Simulation summary

orthorhombic Ba$_4$FeTi$_2$O$_{10}$ in Cmce by r²SCAN+U => mean atoms-in-molecules (AIM) basin volume for Ba 23.0 Å3, mean atoms-in-molecules (AIM) basin volume for Fe 6.7 Å3, mean atoms-in-molecules (AIM) basin volume for Ti 6.8 Å3, mean atoms-in-molecules (AIM) basin volume for O 13.6 Å3
monoclinic Cs$_6$Au$_3$H$_2$Br in C2/m by r²SCAN+rVV10 => mean atoms-in-molecules (AIM) basin volume for Cs 41.3 Å3, mean atoms-in-molecules (AIM) basin volume for Au 49.6 Å3, mean atoms-in-molecules (AIM) basin volume for H 23.6 Å3, mean atoms-in-molecules (AIM) basin volume for Br 45.1 Å3
tetragonal Fe$_2$RuZnN in P4/mmm by r2SCAN meta-GGA => mean atoms-in-molecules (AIM) basin volume for Fe 10.8 Å3, mean atoms-in-molecules (AIM) basin volume for Ru 15.6 Å3, mean atoms-in-molecules (AIM) basin volume for Zn 12.7 Å3, mean atoms-in-molecules (AIM) basin volume for N 7.9 Å3
orthorhombic Nb$_2$IrPd$_2$ in Immm by r2SCAN meta-GGA => mean atoms-in-molecules (AIM) basin volume for Nb 13.1 Å3, mean atoms-in-molecules (AIM) basin volume for Ir 19.7 Å3, mean atoms-in-molecules (AIM) basin volume for Pd 16.4 Å3
triclinic Hg$_3$As$_2$Br$_2$ in P-1 by r²SCAN+rVV10 => mean atoms-in-molecules (AIM) basin volume for Hg 26.8 Å3, mean atoms-in-molecules (AIM) basin volume for As 24.5 Å3, mean atoms-in-molecules (AIM) basin volume for Br 31.4 Å3
monoclinic GaCrO$_3$ in C2/c by r²SCAN+U => mean atoms-in-molecules (AIM) basin volume for Ga 8.5 Å3, mean atoms-in-molecules (AIM) basin volume for Cr 7.7 Å3, mean atoms-in-molecules (AIM) basin volume for O 12.2 Å3
monoclinic Y$_4$Ni$_4$Ga in C2/m by r2SCAN meta-GGA => mean atoms-in-molecules (AIM) basin volume for Y 16.8 Å3, mean atoms-in-molecules (AIM) basin volume for Ni 21.3 Å3, mean atoms-in-molecules (AIM) basin volume for Ga 20.6 Å3
tetragonal MgNiRh$_2$ in P4/mmm by r2SCAN meta-GGA => mean atoms-in-molecules (AIM) basin volume for Mg 4.7 Å3, mean atoms-in-molecules (AIM) basin volume for Ni 11.4 Å3, mean atoms-in-molecules (AIM) basin volume for Rh 18.6 Å3
tetragonal ZnBe$_3$O$_4$ in I-42m by r2SCAN meta-GGA => mean atoms-in-molecules (AIM) basin volume for Zn 9.2 Å3, mean atoms-in-molecules (AIM) basin volume for Be 1.4 Å3, mean atoms-in-molecules (AIM) basin volume for O 12.5 Å3
monoclinic Ce$_5$AmN$_6$ in C2/m by r2SCAN meta-GGA => mean atoms-in-molecules (AIM) basin volume for Ce 17.9 Å3, mean atoms-in-molecules (AIM) basin volume for Am 19.4 Å3, mean atoms-in-molecules (AIM) basin volume for N 14.4 Å3
rhombohedral PbAt$_2$ in R-3m by r²SCAN+rVV10 => mean atoms-in-molecules (AIM) basin volume for Pb 28.0 Å3, mean atoms-in-molecules (AIM) basin volume for At 52.8 Å3
monoclinic ZnInGa$_4$ in C2/m by r2SCAN meta-GGA => mean atoms-in-molecules (AIM) basin volume for Zn 16.2 Å3, mean atoms-in-molecules (AIM) basin volume for In 23.5 Å3, mean atoms-in-molecules (AIM) basin volume for Ga 19.1 Å3
orthorhombic Zr$_2$Zn$_3$ in Fdd2 by r2SCAN meta-GGA => mean atoms-in-molecules (AIM) basin volume for Zr 16.6 Å3, mean atoms-in-molecules (AIM) basin volume for Zn 18.4 Å3
monoclinic CsNpV$_2$O$_8$ in C2/m by r²SCAN+U => mean atoms-in-molecules (AIM) basin volume for Cs 37.5 Å3, mean atoms-in-molecules (AIM) basin volume for Np 15.4 Å3, mean atoms-in-molecules (AIM) basin volume for V 7.9 Å3, mean atoms-in-molecules (AIM) basin volume for O 18.8 Å3
monoclinic SrNiIn in C2/m by r2SCAN meta-GGA => mean atoms-in-molecules (AIM) basin volume for Sr 21.0 Å3, mean atoms-in-molecules (AIM) basin volume for Ni 20.6 Å3, mean atoms-in-molecules (AIM) basin volume for In 33.1 Å3
rhombohedral PuWN$_3$ in R3c by r2SCAN meta-GGA => mean atoms-in-molecules (AIM) basin volume for Pu 17.3 Å3, mean atoms-in-molecules (AIM) basin volume for W 9.7 Å3, mean atoms-in-molecules (AIM) basin volume for N 11.9 Å3